Task: estimate the r2SCAN+rVV10 result for polar o-Hf0.5Zr0.5O2 with 6.25% of the cations replaced by Y and 1.56% of the O sites left vacant as compensation ((111)-oriented film at 0% biaxial strain, single Hf15Zr15Y2O63 special quasirandom structure) (remark: not checked against measurements).
Answer: theoretical Eg (counting any defect levels) 3.8 eV

Task: estimate the LDA result for tetragonal (P42/nmc) Hf0.5Zr0.5O2 with Ti on 12.5% of the cation sites (clamped to the polar phase's (001) plane at +2% biaxial strain, in its own lowest orientation, one quasi-random Hf14Zr14Ti4O64 cell) (remark: not checked against measurements; the tetragonal cell is distorted, and is tetragonal only on average).
Answer: theoretical Eg (counting any defect levels) 3.3 eV

Q: What does HSE06 on r2SCAN+rVV10 geometries give for W-doped t-HfO2 (P42/nmc) with 6.25% of cation sites substituted and 3.12% of cation sites vacant for charge compensation (zero stress, one Hf29W2O64 special quasirandom structure (SQS)) (remark: not checked against measurements; the tetragonal cell is distorted, and is tetragonal only on average)?
A: The theoretical Eg (counting any defect levels) is 4.3 eV.

Task: estimate the r2SCAN+rVV10 result for a 4-layer stack of MoS2 in AbA BcB CbC BaB stacking (sites lettered from the bottom, anions in capitals) (remark: not checked against measurements).
Answer: theoretical Eg 1.1 eV

Q: What does LDA give for RP-structured Sr2TiO4 ((001)-oriented film under +1% biaxial strain, space group I4/mmm) (remark: not checked against measurements)?
A: The theoretical Eg is 1.9 eV.

Task: estimate the HSE06 on r2SCAN+rVV10 geometries result for lutetium-doped zinc blende AlN, 33.3 at.% on the cation sublattice (zero stress, one Al32Lu16N48 special quasirandom structure (SQS)) (remark: this method missed its lab check).
Answer: theoretical Eg (counting any defect levels) 3.9 eV

Task: estimate the HSE result for t-phase Hf0.5Zr0.5O2 (space group P42/nmc) with 12.5 cation% Gd and 12.5 cation% Nb (zero stress, one Hf12Zr12Gd4Nb4O64 special quasirandom structure (SQS)) (remark: not checked against measurements; the tetragonal cell is distorted, and is tetragonal only on average; 4f levels left out).
Answer: theoretical Eg (counting any defect levels) 5.0 eV

Q: What does GGA-PBEsol give for antipolar orthorhombic Pbca ZrO2 with a titanium cation fraction of 6.25% (in-plane cell vectors of the polar phase's (001) plane scaled by +3% biaxial strain, own orientation of lowest energy, one special quasi-random Zr30Ti2O64 cell) (remark: not checked against measurements)?
A: The theoretical Eg (counting any defect levels) is 2.9 eV.

Task: estimate the HSE06 on r2SCAN+rVV10 geometries result for Pca21-phase HfO2 with calcium on 3.12% of its cation sites, 1.56% of its O sites vacant to compensate and a further 1.56% vacant without compensation (no applied stress, one quasirandom Hf31CaO62 supercell, single-domain homogeneous reversal, Pbcm-mediated, O crossing from one side of the cation planes to the other).
Answer: theoretical Eg (at the transition state) 2.1 eV

Q: What does HSE06 on r2SCAN+rVV10 geometries give for brookite TiO2 with 1 Al for Ti and 1 V for Ti in 16 formula units (most favorable arrangement found, P1 symmetry, no external stress) (remark: not checked against measurements; the brookite cell's phonons weren't tested)?
A: The theoretical Eg is 3.5 eV.

Q: What does GGA-PBEsol give for a (001) superlattice of rutile TiO2 and HfO2 (1 and 3 cation planes in turn, stress-free, space group Cmmm) (remark: not checked against measurements)?
A: The theoretical Eg is 2.6 eV.

Task: estimate the HSE06 on r2SCAN+rVV10 geometries result for wz-AlN with Hf and compensating vacancies on 12.5% and 4.17% of the cation lattice sites, respectively (stress-free, one Al40Hf6N48 SQS, homogeneous ferroelectric reversal along the path through the layered-hexagonal nonpolar reference).
Answer: theoretical Eg (at the transition state) 3.7 eV

Q: What does HSE give for wurtzite Al0.75Sc0.25N with Be on 18.8% of the cation sites and compensating vacancies on 6.25% of the N sites (zero stress, one Al27Sc12Be9N45 special quasirandom structure (SQS)) (remark: this method missed its lab check)?
A: The theoretical Eg (counting any defect levels) is 3.2 eV.

Task: estimate the r2SCAN+rVV10 result for wurtzite-structure GaN with 16.7% of its cation sites occupied by Lu ((0001)-oriented film at 0% biaxial strain, single Ga40Lu8N48 special quasirandom structure) (remark: the same calculation in HSE06 missed its lab check).
Answer: theoretical Eg (counting any defect levels) 2.4 eV

Q: What does r2SCAN+rVV10 give for t-HfO2:Sr (P42/nmc) with 6.25% Sr on the cation sublattice and 3.12% charge-compensating V_O on the O sublattice (zero stress, one Hf30Sr2O62 special quasirandom structure (SQS)) (remark: not checked against measurements; the tetragonal cell is distorted, and is tetragonal only on average)?
A: The theoretical Eg (counting any defect levels) is 4.8 eV.

Task: estimate the rev-vdW-DF2 result for a 5-layer stack of BN in Ab Bc Ca Ac Cb stacking (sites lettered from the bottom, anions in capitals) (remark: not checked against measurements).
Answer: theoretical Eg 4.0 eV

Q: What does HSE06 on r2SCAN+rVV10 geometries give for La- and Nb-codoped o-ZrO2 (Pca2₁), La at 6.25% and Nb at 6.25% of the cation sublattice ((001)-oriented film at +2% biaxial strain, single Zr28La2Nb2O64 special quasirandom structure) (remark: not checked against measurements)?
A: The theoretical Eg (counting any defect levels) is 4.7 eV.

Task: estimate the LDA result for Lu- and Ta-codoped o-ZrO2 (Pca2₁), Lu at 12.5% and Ta at 12.5% of the cation sublattice (zero stress, one Zr24Lu4Ta4O64 special quasirandom structure (SQS)) (remark: not checked against measurements).
Answer: theoretical Eg (counting any defect levels) 3.5 eV

Q: What does HSE06 on r2SCAN+rVV10 geometries give for t-HfO2 (space group P42/nmc) with uncompensated vacancies on 4.69% of the O sublattice (no applied stress or strain, modeled with a Hf32O61 cell) (remark: not checked against measurements)?
A: The theoretical Eg (counting any defect levels) is 2.0 eV.

Q: What does LDA give for Y- and Ta-codoped o-ZrO2 (Pca2₁), Y at 6.25% and Ta at 6.25% of the cation sublattice (in-plane cell vectors of the polar phase's (001) plane scaled by +2% biaxial strain, own orientation of lowest energy, one special quasi-random Zr28Y2Ta2O64 cell) (remark: not checked against measurements)?
A: The theoretical Eg (counting any defect levels) is 3.6 eV.

Q: What does HSE give for polar orthorhombic (space group No. 29) Hf0.5Zr0.5O2 with Ge on 3.12% of cation sites and uncompensated V_O on 3.12% of the O sublattice (zero stress, one Zr16Hf15GeO62 special quasirandom structure (SQS)) (remark: not checked against measurements)?
A: The theoretical Eg (counting any defect levels) is 2.7 eV.

Q: What does DD-PBE0 on r2SCAN+rVV10 geometries give for Gd-substituted rutile TiO2 with interstitial hydrogen (8-f.u. supercell, 1 Gd_Ti, 1 H_i) (most favorable arrangement found, P1 symmetry, no external stress) (remark: not checked against measurements; 4f levels left out)?
A: The theoretical Eg is 3.7 eV.

Q: What does LDA give for polar o-ZrO2 with 3.12% of the cations replaced by Mg and 1.56% of the O sites left vacant as compensation (in-plane cell vectors of the polar phase's (111) plane scaled by 0% biaxial strain, own orientation of lowest energy, one special quasi-random Zr31MgO63 cell) (remark: not checked against measurements)?
A: The theoretical Eg (counting any defect levels) is 3.6 eV.

Task: estimate the HSE result for polar orthorhombic (Pca21) Hf0.5Zr0.5O2 with Yb on 12.5% of the cation sites and compensating vacancies on 3.12% of the O sites (stress-free, one quasi-random Hf14Zr14Yb4O62 cell) (remark: not checked against measurements; 4f levels left out).
Answer: theoretical Eg (counting any defect levels) 5.4 eV

Q: What does HSE06 on r2SCAN+rVV10 geometries give for perovskite SrTiO3 with 6 Sr replaced by La and 6 Ti by Al in a supercell of 8 formula units (one quasi-random cell, stress-free, space group Ama2) (remark: not checked against measurements)?
A: The theoretical Eg is 4.3 eV.

Task: estimate the HSE06 on r2SCAN+rVV10 geometries result for wurtzite AlN with Y on 16.7% of the cation sites ((0001) film at 0% biaxial strain, one quasi-random Al40Y8N48 cell, lowest unconstrained path found for polarization reversal in 48 formula units).
Answer: theoretical Eg (at the transition state) 4.1 eV

Task: estimate the r2SCAN+rVV10 result for the 180° domain boundary on (21-30) in wurtzite ZnO (stepped IDB* (a kink each 2½ cells), propagating through movement of those kinks, under -4% c-plane biaxial strain) (remark: not checked against measurements; small changes of the gap are unreliable).
Answer: theoretical Eg (of a single domain, on the supercell's k-mesh) 1.1 eV, theoretical Eg (with the walls, on the supercell's k-mesh) 1.1 eV, VBM energy measured from the VBM of a single domain 0.05 eV and change in conduction band minimum from the single-domain value 0.05 eV

Task: estimate the HSE result for t-phase Hf0.5Zr0.5O2 (space group P42/nmc) with 3.12 cation% Ti (zero stress, one Zr16Hf15TiO64 special quasirandom structure (SQS)) (remark: not checked against measurements).
Answer: theoretical Eg (counting any defect levels) 5.3 eV

Q: What does HSE06 on r2SCAN+rVV10 geometries give for layered hexagonal (held flat) Al0.67Sc0.33N with P on 8.33% of the anion sites (zero stress, one Al32Sc16P4N44 special quasirandom structure (SQS)) (remark: this method missed its lab check)?
A: The theoretical Eg (counting any defect levels) is 1.8 eV.

Q: What does HSE06 on r2SCAN+rVV10 geometries give for magnesium- and titanium-codoped wurtzite AlN, with 16.7% and 16.7% of cation sites occupied, respectively (zero stress, one Al32Mg8Ti8N48 special quasirandom structure (SQS)) (remark: this method missed its lab check)?
A: The theoretical Eg (counting any defect levels) is 2.7 eV.

Task: estimate the HSE06 on r2SCAN+rVV10 geometries result for perovskite-type SrTiO3 in which barium replaces 1 of the strontium atoms in 4 formula units ((001) film clamped to the lattice of SrRuO3, space group Pm) (remark: not checked against measurements; for one orientation of the dopants).
Answer: theoretical Eg 3.4 eV

Q: What does HSE06 on r2SCAN+rVV10 geometries give for the antipolar Pbca phase of ZrO2 with Gd substituted on 6.25% of the cation sites and 1.56% of the O sites vacant for charge compensation (in-plane cell vectors of the polar phase's (111) plane scaled by 0% biaxial strain, own orientation of lowest energy, one special quasi-random Zr30Gd2O63 cell) (remark: not checked against measurements; 4f levels left out)?
A: The theoretical Eg (counting any defect levels) is 4.9 eV.